First-principles data

At the r2SCAN level, Al-terminated CsCl-type NiAl(100) roughened by 0.25 monolayer of its own atoms on random lattice sites (configurational average (2 samples), supercell area A = 131 Å²) (remark: not checked against measurements) shows a share of surface-reflected electrons that conserve k∥ of 0.19 and an electron interband reflection coefficient of 0.16. According to r2SCAN, bcc Mo(211) roughened by 0.25 monolayer of its own atoms on random lattice sites (configurational average (2 samples), supercell area A = 146 Å²) (remark: not checked against measurements) has a share of surface-reflected electrons that conserve k∥ of 0.42 and an electron interband reflection coefficient of 0.41. At the r2SCAN level, hcp Ru(10-11) roughened by a half-monolayer strip of its own atoms between two straight steps (cut with its top layer 0.34 Å above the next, steps about 14.6 Å apart, 79 Å² surface cell) (remark: not checked against measurements) shows a share of surface-reflected electrons that conserve k∥ of 0.29 and an electron interband reflection coefficient of 0.53. At the r2SCAN level, single Ru atom adsorbed on the fcc Ir(111) surface in each periodic cell (lateral cell area of 102 Å²) (remark: not checked against measurements) shows a share of surface-reflected electrons that conserve k∥ of 0.55 and an electron interband reflection coefficient of 0.48. At the r2SCAN level, single F atom adsorbed on the fcc Cu(111) surface in each periodic cell (lateral cell area of 89 Å²) (remark: not checked against measurements) shows a share of surface-reflected electrons that conserve k∥ of 0.80 and an electron interband reflection coefficient of 0.00. According to r2SCAN, CsCl-type RhAl(110) with 8.0 O atoms per nm², deposited at random and annealed (mean of 2 samples, 100 Å² surface cell) (remark: not checked against measurements; a wider cell would probably scatter more) has a share of surface-reflected electrons that conserve k∥ of 0.62 and an electron interband reflection coefficient of 0.24. At the r2SCAN level, bcc W(100) roughened by 0.5 monolayer of its own atoms on random lattice sites (configurational average (2 samples), supercell area A = 161 Å²) (remark: not checked against measurements; the bare face reconstructs in this cell) shows a share of surface-reflected electrons that conserve k∥ of 0.32 and an electron interband reflection coefficient of 0.40.